Within HSE06, an N vacancy with added O near the interface of SiO2 on the polar faces of GaN (1.3 Å into the GaN from interface 1, the Ga face, (0001), of GaN against SiO2) (remark: one site in one model; the defect moves or rebonds away from this site; includes a wider rearrangement of the stack; its rebonding leaves an atom further out short of a bond; not checked against measurements) is found to have a passivation reaction energy (negative if exothermic) exchanging atoms with O2 molecules (Fermi level at mid-gap of GaN) of -3.87 eV and a passivation reaction energy (negative if exothermic) from H2O, releasing H2 (Fermi level at mid-gap of GaN) of -1.25 eV. Within HISS, a Si dangling bond (backed by three Si, a model of the Pb1 centre) with added O near the interface of SiO2 on Si(001) (0.7 Å into the Si from interface 2) (remark: one site in one model; the site was built around H, so may be tight; a lower structure may be missing; the passivant also bonds to other atoms; the defect moves or rebonds away from this site; a nearby site is lower; not checked against measurements) is found to have a passivation reaction energy (negative if exothermic) exchanging atoms with O2 molecules (Fermi level at mid-gap of Si) of -3.17 eV and a passivation reaction energy (negative if exothermic) from H2O, releasing H2 (Fermi level at mid-gap of Si) of -0.42 eV. a Si dangling bond (backed by two Ge and one Si) with added O near the interface of HfO2/SiO2 on Si0.75Ge0.25(001) strained to Si (0.6 Å into the Si0.75Ge0.25 from interface 4, the lower (001) face of Si0.75Ge0.25 against SiO2) was studied in HSE06 (remark: one site in one model; the site was built around H, so may be tight; a lower structure may be missing; the passivant also bonds to other atoms; not checked against measurements), where its passivation reaction energy (negative if exothermic) exchanging atoms with O2 molecules (Fermi level at mid-gap of Si0.75Ge0.25) equals -4.80 eV and its passivation reaction energy (negative if exothermic) from H2O, releasing H2 (Fermi level at mid-gap of Si0.75Ge0.25) equals -2.18 eV. A Si dangling bond (backed by three Si, a model of the Pb1 centre) with added O near the interface of Si4O5N2 on Si(001) (1.1 Å into the Si from interface 2) was studied in r2SCAN (remark: one site in one model; the site was built around H, so may be tight; a lower structure may be missing; the passivant also bonds to other atoms; not checked against measurements), where its passivation reaction energy (negative if exothermic) exchanging atoms with O2 molecules (Fermi level at mid-gap of Si) equals -2.79 eV and its passivation reaction energy (negative if exothermic) from H2O, releasing H2 (Fermi level at mid-gap of Si) equals -0.31 eV.